| Crystal | Space group | System | Functional | Remark | Result |
|---|---|---|---|---|---|
| Fe(NO3)2(H2O)4⁺ (aq) | - | octahedral, sextet, ligand bound by 2 O; ligand, in any protonation state: nitrate | ωB97M-V/SMD//B3LYP-D4 with no outer waters | - | Fe IAO atomic charge 1.97 e; average NO3 ligand charge (IAO) -0.73 e; average IAO charge per water ligand 0.12 e; q_IAO(most positive H) 0.454 e; electron spin population at the iron centre 4.37 |
| bare Ru(0001) | - | reaction Ru(PhEt)(Et-chd) → Ru(PhEt)* + Et-chd* (Ru(PhEt)(Et-chd) = (1-ethyl-1,4-cyclohexadiene)(ethylbenzene)ruthenium) at a full inhibitor layer of 3-hexyne (bound by hexyne → C6H9* + ½ H2; 3.2 per nm²), less one molecule per cell,, 1.57 nm² cell, gas at 10 Pa | transition-state theory on optB88-vdW//r²SCAN+rVV10 | not checked against measurements; from a constrained structure, not a true saddle; the final products' energy is unknown; with estimated vibrations | log10 of the site-normalised net rate (s⁻¹) at 150 °C, parallel reactions not considered -47.7; log10 of the site-normalised net rate (s⁻¹) at 250 °C, parallel reactions not considered -38.7; log10 of the site-normalised net rate (s⁻¹) at 350 °C, parallel reactions not considered -32.5 |
| aqueous one-electron redox couple [MoO2(OH)(H2O)3]⁺, H⁺/[MoO(OH)2(H2O)3]⁺ | - | - | PBE0-D3(BJ)/SMD//B3LYP-D4 with 12 explicit outer waters | the method's mean absolute error on like measurements is 0.19 V | standard reduction potential on the SHE scale 0.20 V |
| lead-doped Hf0.5Zr0.5O2 in the polar Pca2_1 phase, Pb on 3.12% of cation sites with compensating V_O on 1.56% of O sites | - | 0 GPa, one Zr16Hf15PbO63 quasirandom supercell, spatially uniform +P to −P switching, tetragonal pathway | r²SCAN+rVV10 | this method missed its lab check; real films switch at far lower fields | Ec,int from the path's maximum slope, forward direction 12.4 MV/cm; Ec,int from the path's maximum slope, backward direction 6.7 MV/cm |
| bare W(110) slab | - | reaction [C5H14NSi]* + Ta(NtBu)(NMe2)3 → NMe2* + [C5H14NSi]Ta(NtBu)(NMe2)2* (Ta(NtBu)(NMe2)3 = (tert-butylimido)tris(dimethylamido)tantalum) at a full inhibitor layer of (dimethylamino)trimethylsilane (bound by SiMe3(NMe2) → SiC5H14N* + ½ H2; 2.0 per nm²), supercell area of 1.48 nm² | r²SCAN+rVV10 | not checked against measurements; from a constrained structure, not a true saddle | ETS relative to the separated reactants 1.96 eV; activation energy Ea referenced to the adsorbed state 2.69 eV |
| gas-phase dissociation GaH2(OEt)⁺ → GaH2⁺ + OEt | - | - | ωB97M-V//ωB97X-D3(BJ) | not checked against measurements; a structure keeps a stray imaginary mode | fragmentation energy at 0 K 1.73 eV |
| Hf-substituted perovskite SrTiO3 (1 Hf on Ti sites per 4 formula units) | - | P1 film in (110) orientation, epitaxial strain η = 0%, pseudocubic axes chosen so that a ≤ b, one domain, lattice vectors held fixed, T = 0 K | r²SCAN+rVV10 with PBEsol's Born charges and ε∞ | this method missed its lab check; for one orientation of the dopants; the cell is polar, so this may be a frozen ferroelectric's response; omits the quantum motion that keeps real SrTiO3 non-polar | average total (electronic + ionic) dielectric constant 91.3; static out-of-plane permittivity 93.2; static dielectric constant along a 103; εb(0) 112; static dielectric tensor component εcc 58.2 |
| a-HfO2 (6.7 OH/nm²) | - | reaction O-H* + HfCpCl3 → O-Hf(C5H5)Cl2* + HCl (HfCpCl3 = trichloro(cyclopentadienyl)hafnium) at a full inhibitor layer of bis(dimethylamino)dimethylsilane (bound by SiMe2(NMe2)2 + H* → SiC4H12N* + C2H7N; 1.7 per nm²), less one molecule per cell,, supercell area of 1.19 nm² | optB88-vdW//r²SCAN+rVV10 | not checked against measurements; one patch of a glass that a learned potential made; the separated products may be too high | energy of the separated products relative to the separated reactants -0.79 eV |
| InN | P6_3mc, no. 186 | I1-type BSF on (0001), hole concentration 2×10²⁰ cm⁻³ | r²SCAN | not checked against measurements | fault energy per unit area 41.5 mJ/m² |
| RuCpEt(CO)2 adsorbed on 4H-SiC(0001), with one OH on each top Si atom | - | molecular adsorption, coverage 1.02 nm⁻² | rev-vdW-DF2//r²SCAN+rVV10 | not checked against measurements; an idealized termination | binding energy to the surface (negative if bound) -0.54 eV |
| gaseous Cu(acac)(C2H4) | - | name: (acetylacetonato)(ethylene)copper | ωB97X-D3(BJ) | - | zero-point energy 4.559 eV |
| pristine (100) surface of TiN | - | acetylacetone (enol) adsorbed, at a gas pressure of 10 Pa, in a 1.16 nm² simulation cell | transition-state theory on optB88-vdW//r²SCAN+rVV10 | not checked against measurements | log10 of the equilibrium fractional coverage by the intact molecule at 250 °C, ignoring reactions 0.0 |
| neutral P atom interacting with a neutral Se atom in vacuum | - | lowest-lying state found, classical elastic scattering, repulsive part of the interaction, vs. relative kinetic energy | scalar-relativistic LDA | not checked against measurements | momentum transfer cross-section σmt at a collision energy of 100 eV 3.53 Å²; momentum transfer cross-section σmt at a collision energy of 300 eV 2.03 Å²; momentum transfer cross-section σmt at a collision energy of 1000 eV 1.02 Å²; momentum transfer cross-section σmt at a collision energy of 3000 eV 0.477 Å² |
| gaseous SnH2(iPr) | - | name: dihydrido(isopropyl)tin | ωB97X-D3(BJ) | - | tin–hydrogen distance (centre to ligand) 1.725 Å; tin–carbon distance (centre to ligand) 2.163 Å; smallest ∠(C–Sn–H) 108 °; maximum C-Sn-H angle 109 °; H–Sn–H valence angle 107 ° |
| aqueous oxidation of the Si-H bond of Si(OSiH3)(SiH3)2-H (a cluster model of silicon's native oxide) by HO2⁻ | - | 3 additional explicit water molecules, 1 M etchant, stepwise oxidation | LC-ωPBE-D3(BJ)/SMD//B3LYP-D4 | this method missed its lab check | Gibbs free energy barrier at 25 °C (largest rise from the reactants or any preceding minimum) 80.8 kJ mol⁻¹; log10 of the reaction rate per bond in 1/s from the Eyring equation at 25 °C with 1 M etchant -1.4 |
| chlorine incorporated in place of oxygen in an amorphous oxide of In, Ga and Zn in the atomic ratio 4:1:1 | - | O site, original bond lengths 2.02 Å (Zn) and 2.16, 2.16, 2.39 Å (In) | HSE06 (relaxed in HSE06) | a learned potential made the glass; not checked against measurements; one site in one model | (-1/+1) CTL below the CBM -0.89 eV |
| elementary step MoOBr* + * → MoBr* + O* on Mo(110) | - | - | harmonic transition-state theory on r²SCAN+rVV10//rev-vdW-DF2 | the same calculation in rev-vdW-DF2 missed its lab check on barriers; further bonds break past the saddle | log₁₀ of the forward rate constant kf (s⁻¹) at 200 °C 9.1; log₁₀ of the forward rate constant kf (s⁻¹) at 300 °C 9.7; log₁₀ of the forward rate constant kf (s⁻¹) at 400 °C 10.1; log10 kb (s⁻¹ per site, unit coverages) at 300 °C 9.1 |
| adsorbed Rh(CH2CHCHCH2) on Rh(111) | - | - | rev-vdW-DF2 | - | adsorbate net charge from Bader charge analysis 0.02 e; adsorption-induced work function change at a coverage of one adsorbate per 1.01 nm² -0.86 eV; largest harmonic frequency of the adsorbed species 3083 1/cm |
| F⁻ + MoH2⁺ (rearranged) ion-pair channel of gas-phase MoH2F under electron impact | - | - | ωB97M-V//ωB97X-D3(BJ) | not checked against measurements | thermodynamic threshold energy at 0 K 8.90 eV |
| reaction Ni(tmeda)Cl2(g) + 3/2 Si2H6(g) → NiSi2(s) + tmeda(g) + SiCl2(g) + 9/2 H2(g) | - | tmeda: tetramethylethylenediamine | optB88-vdW//rev-vdW-DF2 | this method missed its lab check, putting depositions too far uphill | ΔEel for the reaction -0.73 eV; thermodynamic driving force as ΔG of reaction at 200 °C, each gas at 1 bar -3.37 eV; thermodynamic driving force as ΔG of reaction at 300 °C, each gas at 1 bar -3.86 eV; thermodynamic driving force as ΔG of reaction at 400 °C, each gas at 1 bar -4.35 eV |
| aqueous-phase H2O2 oxidation of the SiH2(OH)-SiH2SiH3 cluster model of Si at its Si-Si bond | - | 3 additional explicit water molecules, 1 M etchant, stepwise oxidation | ωB97M-V/SMD//B3LYP-D4 | this method missed its lab check | Gibbs free energy barrier at 25 °C (largest rise from the reactants or any preceding minimum) 107.3 kJ mol⁻¹; log10 of the reaction rate per bond in 1/s from the Eyring equation at 25 °C with 1 M etchant -6.0; log_10 of the per-bond second-order Eyring rate constant (M⁻¹ s⁻¹) at 25 °C in the dilute limit -6.0 |
| reaction ZrCl2I(g) → ZrClI(g) + Cl(g) | - | - | CCSD(T)//ωB97X-D3(BJ) | not checked against measurements | bond dissociation energy at 0 K 5.25 eV |
| gas-phase reaction HfCpCl3 + HOSiH2OSiH2OH → Hf(OSiH2OSiH2OH)CpCl2 + HCl | - | second reactant: a molecular model of a pair of neighbouring silanols; surface modeled: silica | PBE0-D3(BJ)//ωB97X-D3(BJ) | not checked against measurements | ΔH_rxn at 298 K -14.9 kJ mol⁻¹ |
| an adlayer of atomic F on Al-terminated γ-TiAl(110) | - | 1.37 nm² cell | rev-vdW-DF2 | not checked against measurements | E_f per adsorbate at 0.7 nm⁻² (average, referenced to F2(g)) -4.18 eV; E_f per adsorbate at 11.0 nm⁻² (average, referenced to F2(g)) -4.42 eV |